{"formula": "LaPt2Ge", "sg": "Pnma", "xc": "DFT-PBEsol", "formation energy [eV per atom]": -1.0}